DFT-HSE06 predicts that AgBi₃S₅ (C2/m) has a formation energy per atom of -0.33 eV per atom. When it is measured, the formation enthalpy is -323.4 kJ/mol (298 K, EMF).
r²SCANh predicts that Sr16Ge15RuO48 (Fm-3m) has a formation energy per atom of -2.42 eV per atom.
DFT-r2SCAN gives Ba₆SnNb₄O₁₈ (R3̄m) a formation energy per atom of -3.09 eV per atom.
r²SCANh predicts that W23TcN48 (C222) has a formation energy per atom of -0.21 eV per atom.
r²SCAN+rVV10 predicts that LaNiSb₂ (P4/nmm) has a formation energy per atom of -0.86 eV per atom.
r²SCAN+rVV10 gives AgCuHgSnTe₄ (I4̄) a formation energy per atom of -0.16 eV per atom.
r²SCAN+rVV10 gives Cu₂HgSiSeS₃ (Cm) a formation energy per atom of -0.46 eV per atom.
DFT-r2SCAN predicts that LiRhPb2 (Cmcm) has a formation energy per atom of -0.18 eV per atom.
r²SCAN+rVV10 gives Sr5Al2F16 (Ccce) a formation energy per atom of -4.17 eV per atom.
DFT-r2SCAN gives Ta2Cr2C3 (R-3m) (no spin) a formation energy per atom of -0.28 eV per atom.
r²SCAN+rVV10 gives Li₂Ba₂Zn₁₅ (R3̄m) a formation energy per atom of -0.18 eV per atom.
DFT-r2SCAN gives La₃BiO₇ (Cmcm) a formation energy per atom of -2.93 eV per atom.